DFT results

When Hf4Pd (I4/mmm) (temperature: 1200) is calculated with PET-MAD, by classical dynamics, the mean linear thermal expansion from 300 K to 1200 K in dynamics under a universal potential is 8.7 10⁻⁶/K.